We ran r²SCAN + T-matrix and Boltzmann transport on Zr_{Al} in wurtzite AlN [P6_3mc] (charge +1, no free-carrier scattering, 1e20 defects/cm³, averaged over directions) (remark: this method missed its lab check on dopants that give free carriers; the defect's scattering is probably a little low) and found that its relative reduction in κ_ph (300 K) is 59 % and its thermal resistivity increment ΔW (300 K) is 4.2 m K/kW. We ran r²SCAN ΔSCF on an O atom (neighbours In at 2.08 Å (which has 5 O), In at 2.13 Å (6 O), In at 2.16 Å (5 O); 2.86 Å from the defect) at an O vacancy (charge 0; the missing O was bonded to 2 In and 2 Zn; nearest metals Zn at 1.6 Å, Zn at 1.9 Å, In at 2.1 Å, In at 2.5 Å and Ga at 3.4 Å) in amorphous multicomponent oxide with In, Ga and Zn cations in a mole ratio of 2:1:1 (remark: not checked against measurements; a learned potential made the glass) and found that its ΔBE(O 1s) relative to the O mean in the defect-free film is -0.17 eV. We ran r²SCAN+rVV10 on the SF6 + bare TiN(111) (Ti-terminated) system (coverage 1.08 per nm², reacted: split into SF (on Ti) and 5 × F (on Ti), 5 S-F bonds opened) (remark: this method missed its lab check; the slab's magnetism is unchecked; the slab's magnetism is probably much exaggerated; other products may be lower) and found that its reactive adsorption energy from the gas (negative if exothermic) is -20.13 eV. We ran CCSD(T)//ωB97X-D3(BJ) on the gas-phase dissociative electron attachment e⁻ + Rh(O)H2 → Rh(O)H⁻ + H (remark: not checked against measurements; some of this molecule's thresholds have a large triples correction; a ground state's spin is unsure) and found that its minimum energy thermochemically required for the reaction at 0 K is 0.63 eV.